First-principles data

1. 4H-SiC, substitutional S on the C site adjacent to substitutional Sc on the Si site (SC–ScSi), 4H structure, net charge +1, C3v-symmetric geometry: PBEsol at r2SCAN's lattice average S–Si bond length over 3 bonds to the defect S 2.173 angstrom
2. Si, substitutional As dopant adjacent to a substitutional S dopant (AsSi–SSi), C3v-symmetric defect, net charge +1: PBEsol at r2SCAN's lattice average S–Si bond length (3 bonds of the defect S, 64-site supercell, single k-point) 2.285 angstrom